DFT results

compound, symmetry, case, method, remark, result
cobalt pyrophosphate, No. 12, "(110) slab, 5.0 Å film", r2SCAN+rVV10, -, largest spin moment on one atom 2.619 μB
CaMgCu, No. 129, "Au substituting for Cu, 12.5% Au", r²SCAN, "doubtful: the k-mesh, or the interpolation on it, may be too coarse", lattice constant a 4.263 Å; lattice constant c 7.653 Å; mean distance from the doped site to its 4 nearest neighbours 2.808 Å
Ca2Pd2In3, -, "(110) surface slab, about 8 Å thick (on the ordered crystal's own axes), with Ba for the outermost Ca", LDA, -, work function 2.57 eV
RuCoCu2, No. 123, "Mn substituting for Co, 1 in 9", PBEsol, -, substitution energy -0.29 eV
ScZrN2, No. 166, "O substituting for N, 1 in 14", LDA, -, density of states within about 0.4 eV of the Fermi level 0.247 states/eV per atom
BaCu2HfSe4, No. 23, "(001) slab, 4.2 Å film", HSE06, -, computed band gap 3.18 eV
GaPSe4, No. 112, "Sn substituting for Ga, 1 in 4", rVV10, -, computed widest gap near the Fermi level 0.370 eV; computed gap between filled and empty levels 0.000 eV
In6AlP7, No. 8, "neutral In-site vacancy (site 3 of 3), 28-atom cell", r²SCAN, -, mean outward shift of the defect site's first shell of neighbours -0.227 Å; largest shift of a host atom 0.296 Å
SrAu2SnSe4, I222, "(010) surface, 11.8 Å film", PET-OMat-S (machine-learned potential), -, surface energy 0.26 J/m²
Cd2ZnTe3, No. 1, "neutral Cu interstitial defect, 36-atom cell, from the pure elements", vdW-DF3-opt1, doubtful: it includes the strain energy of another functional's geometry, defect formation energy 1.90 eV
Ca3SnSe4, -, "(110) surface slab, about 12 Å thick ({100} on the underlying cubic axes)", HSE06, -, computed smallest direct gap 1.776 eV
BaMgO2, P4/nmm, -, HSE06, doubtful, hole mass (harmonic mean over directions) 1.375 m_e
Pt4Cu5Al, P-1, "(100) surface, 8.4 Å film", HSE06, doubtful: it includes the strain energy of another functional's geometry, surface energy 1.76 J/m²
BaOsCoO6, No. 149, -, PBEsol, -, volume 13.8 Å³ per atom
Ti2NbIn, P4/mmm, "(110) surface, 9.4 Å film", WC, -, density of states within about 0.2 eV of the Fermi level 1.360 states/eV per atom
manganese selenide, No. 129, "Bi substituting for Mn, 1 in 16", HSE06, -, net spin moment of the cell 4 μB; largest spin moment on one atom 4.316 μB
lacunar spinel Nb4GaS8, -, "neutral O interstitial defect, 26-atom cell", r²SCAN, -, density of states within about 0.4 eV of the Fermi level 0.308 states/eV per atom
CuAl3, I4/mmm, "Cd substituting for Al (site 1 of 2), 1 in 24", r²SCAN, -, density of states within about 0.4 eV of the Fermi level 0.353 states/eV per atom
scandium(III) telluride, No. 148, -, r²SCAN, -, computed band gap 0.58 eV
Rh2ZnGe, No. 225, "(110) slab, 8.4 Å film", r2SCAN+D3(BJ)-ATM, -, work function 4.90 eV
Mo3Se3I, R-3, -, PBEsol+DMFT, -, largest lasting moment of a d shell in the paramagnet 0.179 μB; largest instantaneous moment of a d shell 1.724 μB
HfSnPtSe6, No. 8, "isolated sheet, 1 layer", HSEsol, -, computed band gap 1.54 eV
PdAu2Cu2Zn2, No. 12, "(001) slab, 12.5 Å film", HSE06, doubtful: it includes the strain energy of another functional's geometry, surface energy 1.27 J/m²
Zr2TiRh3, Immm, "neutral Rh interstitial, 36-atom cell, from the pure elements", r2SCAN+rVV10, doubtful: it includes the strain energy of another functional's geometry, defect formation energy 2.65 eV